Calculated properties

Calculations on BiNaO6Ti2 (#146) with r2SCAN yield a hole polaron level above the VBM of 1.30 eV and a self-trapped hole (STH) binding energy of 0.561 eV.